Calculated properties

With DFT (PBE), we obtain for monoclinic CoNiB₂(100) surface (C2/m, no. 12) (d_slab = 3.6 Å) a N(E) within ~0.2 eV of EF of 0.614 states/eV per atom. Calculations on a sheet of Bi2Sb2S3Te3 (Cm) (2 layers) with r²SCAN+D3(BJ) (remark: doubtful) yield an electron affinity of 5.31 eV.